[PET-OMAD-S (machine-learned potential)] C [Fd-3m, cubic]: bulk modulus = 424 GPa [experiment: bulk modulus 442 GPa (cubic, 298 K)]
[WC] rock-salt HfB: DOS within ~0.2 eV of E_F = 0.537 states/eV per atom, mean magnitude of the group velocity on the Fermi surface = 6.909 10⁵ m/s
[AM05] rutile SnO2 [P4_2/mnm, tetragonal], under biaxial strain of +3% in the (001) plane, other dimensions fixed: average electron effective mass = 0.17 mₑ [experiment: unstrained SnO2 (P42/mnm): electron mass 0.3 m_e (density-of-states)]
[DFT-LDA] Nb7Au [Im-3m]: DOS within ~0.4 eV of E_F = 0.868 states/eV per atom, G_VRH = 75.16 GPa, Young's modulus (Voigt–Reuss–Hill average) = 200.8 GPa, single-crystal elastic constant C11 = 304.2 GPa, single-crystal elastic constant C12 = 154.0 GPa, single-crystal elastic constant C44 = 75.21 GPa